First-principles data

Calculations on Ba2SrGa2O6 (I4/mmm, tetragonal) with r²SCAN shifted to the HSE06 gap yield a no(589 nm) of 2.04 and a refractive index n in the crystallographic c direction at λ = 589 nm of 1.96.
Calculations on TiNbVIr (F-43m, cubic) with r2SCAN yield a mean Bader atomic volume of titanium of 9.5 Å³, a mean Bader atomic volume of niobium of 16.0 Å³, a mean Bader atomic volume of vanadium of 10.6 Å³ and a mean Bader atomic volume of iridium of 23.6 Å³.
Calculations on (C4H6O4)(CH4N2S)2 (P-1) with r²SCAN+rVV10 yield an electron effective mass m* of 5.10 mₑ.
Calculations on Li4Ra3P4 (Immm, orthorhombic) with r2SCAN yield a convex hull distance ΔE_hull of 16 meV/atom, a cohesive energy of the solid of 3.14 eV per atom, a D_calc of 5.13 g/cm^3 and a heat of formation with spin-orbit effects included of -0.940 eV per atom.